Simulation summary

Within r²SCAN with spin–orbit coupling, NiTi3S6 in R-3 is found to have an orbital contribution to the Ni magnetic moment with spins oriented along the c axis of 0.062 μB and a Ni orbital magnetic moment (spin quantization axis along a) of 0.057 μB.
Within r²SCAN+U, Tl2VF5 in C2/c is found to have an energy separation to the next valence band of the same spin of 0.00 eV.
CaAu2Ga2 in P4/nmm was studied in r²SCAN, where its Ca 3d partial density of states at the Fermi level per eV per Ca atom equals 0.38, its Au 5d partial density of states at the Fermi level per eV per Au atom equals 0.095, its Ga 4s partial density of states at the Fermi level per eV per Ga atom equals 0.044 and its Ga 4p partial density of states at the Fermi level per eV per Ga atom equals 0.48.
Within r²SCAN, NiCoSb2S2 in P2_1 is found to have a Ni 3d orbital occupancy per atom of 8.8, a Ni 3d-band center vs. EF (occupied states) of -2.52 eV, a Co 3d orbital occupancy per atom of 7.9, a Co 3d-band center vs. EF (occupied states) of -1.84 eV, a Sb 5s orbital occupancy per atom of 1.8 and a Sb 5s-band center vs. EF (occupied states) of -9.42 eV.
Ba3Ag4Bi4 in Immm was studied in r²SCAN+rVV10, where its ρλ figure of merit along the worst transport axis equals 430 ×10⁻¹⁶ Ω m².
Within r²SCAN, MgHfZnSn in Pmmm is found to have a V/N of 19.2 Å³/atom.
Sc4In5Al2 in P2/m was studied in r²SCAN, where its second-order elastic constant C44 equals 61.0 GPa, its second-order elastic constant C55 equals 40.0 GPa, its second-order elastic constant C66 equals 61.8 GPa, its second-order elastic constant C15 equals -6.1 GPa, its second-order elastic constant C25 equals 2.0 GPa and its second-order elastic constant C35 equals 5.1 GPa.
Within r²SCAN+rVV10 shifted to the HSE06 gap, C26H22O10 in P-1 is found to have a refractive index extrapolated to infinite wavelength of 1.73, an electronic contribution to the dielectric constant of 3.00, an index of refraction at 589 nm of 1.78, a Δn (long-wavelength limit) of 0.212, a refractive-index anisotropy at 589 nm of 0.235 and an Abbe's number of 21.
Within r²SCAN, ScNiPtIn in F-43m is found to have a dNN(Ni–In) of 2.77 angstrom, a dNN(Sc–Ni) of 2.77 angstrom and a dNN(Sc–Pt) of 2.77 angstrom.
Within r²SCAN, BaAuScS3 in P2_1/m is found to have a hole effective mass along b of 0.31 m_0, a hole effective mass perpendicular to the bc plane of 1.7 m_0 and a c-axis hole mass mh,c of 4.3 m_0.
HfTi2Sn in Cmcm was studied in r²SCAN, where its Vzz at the Hf nucleus equals 8.16 ×10²¹ V/m², its EFG asymmetry parameter η at the Hf site equals 0.21, its Hf quadrupolar coupling constant CQ (absolute value) equals 665 MHz, its highest-frequency Hf NQR line equals 142 MHz, its Vzz at the Ti nucleus equals 4.87 ×10²¹ V/m² and its EFG asymmetry parameter η at the Ti site equals 0.46.
Within r²SCAN+rVV10 shifted to the HSE06 gap, Sr2PbCdCl8 in P2/m is found to have a direct absorption onset at α = 1 μm⁻¹ of 5.13 eV, a computed absorption onset relative to the band gap of 0.26 eV, a direct absorption onset at α = 10 μm⁻¹ of 5.42 eV, a direct-transition absorption coefficient α(589 nm) of 0.00 per μm and a limiting efficiency of a 0.5-micrometre-thick solar cell based on the direct absorption spectrum of 0.0 %.